Simulation summary

PET-OMAD-S (machine-learned potential) predicts that Pb2Mg2Se3Te in No. 8 has an incompressibility of 46 GPa.